Computed values

Mg₈GaSn₇As₁₆ (magnesium gallium tin arsenide) (I4̄); HSEsol; density 4.46 g/cm³; energy above competing phases 39 meV/atom
intermetallic ZnSnBi₂ (116) surface (I4̄2d); r2SCAN; surface energy 0.42 J/m2
Ca₂La₃Ge₃ (calcium lanthanum germanide) (P6₃/mcm); r2SCAN; computed band gap 0.00 eV
TiZnGa2 (P4/mmm); r²SCAN+rVV10; shear modulus 81 GPa; Young's modulus 198 GPa